Computed values

| formula | symmetry | case | functional | result |
|---|---|---|---|---|
| Ag1 N4 Na1 Ta2 | P1, #1 | under 2 GPa | DFT-r2SCAN | d_max from Na to its first coordination shell 2.401 Å; relative change in volume ΔV/V0 -1.984 % |
| Na5HF4 | C2/m | -0.5% biaxial strain in the (010) plane | DFT-HSE06 | d_max from Na to its first coordination shell 2.355 Å; relative change in the (010) interplanar spacing 0.289 % |